Calculated properties

According to HSE, a Mn_{Hf} center in ordered Hf0.5Zr0.5O2 [Pc, monoclinic] (polar orthorhombic phase, Hf and Zr in alternate (001) planes, charge -1, spin 2, about C1 symmetry, nucleus: Zr with 7 O at 2.04 to 2.25 Å, 3.37 Å from the atom with the most spin) (remark: not checked against measurements) has a quadrupole interaction constant eQV_zz/h for zirconium-91 of -22.9 MHz and an asymmetry of the EFG tensor of 0.64.

At the rev-vdW-DF2 level, the reaction NiCp(NO)* → Ni(cyclo[CCHCHCHCH])(NO)* + H* on Al/Ni-terminated NiAl(110) precovered with 22.4 Ni per nm² (0.94 nm² surface supercell) (remark: this method missed its lab check on clean surfaces' barriers; the surface itself rearranges; the layer rearranges into a higher form than its reference, and a lower one may exist) shows a saddle-point energy with respect to the gaseous reactant of -2.63 eV.

At the r2SCAN on r2SCAN+rVV10 geometries level, the adsorbed product of the step NH3 → NH2* + H* (NH3 dissociates at a bond to H) on adsorbate-free Pd(111) (at a coverage of 0.95/nm²) (remark: the product may have lower forms) shows a work function after adsorption of 4.84 eV.

According to r2SCAN+rVV10, a gain peak (mostly the scissor of NH2 bonded to Si) in the infrared difference spectrum (after less before, reacting groups only, field normal to the surface, 20 cm-1 line width) of the step N-H* + SiMe3(NMe2) → N-SiMe3* + HNMe2 on β-Si3N4(10-10) surface terminated with 4.5 NH2 and 4.5 NH per nm² (1.3 nm² supercell) (remark: such values missed their lab check in r2SCAN+rVV10; the product may have lower forms) has a harmonic frequency ω of 1607 1/cm.

According to ωB97M-V/C-PCM//B3LYP-D4, Si–Sb bond rupture of SiF3–SbH2, a Si:Sb cluster model, by water-solvated OH⁻ (extra explicit waters: 3, etchant: 1 M, mechanism: associative) (remark: this method missed its lab check; in ωB97M-V/SMD it lies below a neighboring minimum, so is no barrier from that side) has a Gibbs free energy of TS3 (H transfer) relative to the separated reactants at 25 °C of -69.6 kJ/mol.

At the r²SCAN level, an O atom (bonded to 2 In and 1 Ga; 2.96 Å from the defect) (the higher in coupling of 2 such) at interstitial H (charge -1; as H on metal; nearest metals In at 1.8 Å, In at 2.0 Å, Ga at 3.1 Å, Ga at 3.5 Å and Ga at 3.7 Å) in a-InGaO (In:Ga = 1:1) (remark: such values missed their lab check; a learned potential made the glass; usually not the lowest form at this charge) shows a ¹⁷O QCC (C_Q) of 4.71 MHz and an asymmetry ηQ of the quadrupole coupling tensor of 0.70.

At the r2SCAN+rVV10 level, the etch step (*C)2SiH2 + H(g) → (*C)SiH3 + *C• (H• breaking the Si-C back bond, from the Si side; once the site has reacted with 1 H2) on 4H-SiC(0001) with a monolayer of H (one on each outermost Si atom) (0.98 nm² supercell) (remark: on the hexagonally stacked one of this polytype's two terraces) shows a r(Si–H) (newly formed bond, product) of 1.47 Å.

At the r2SCAN+rVV10 level, GaN(10-10) with one OH on each top Ga and one H on each top N, after adsorption of 6.1 HCl per nm² (surface unit cell of 0.99 nm²) (remark: a rebuilt layer, which a real surface needn't reach) shows a back bonds broken per computational cell of 6.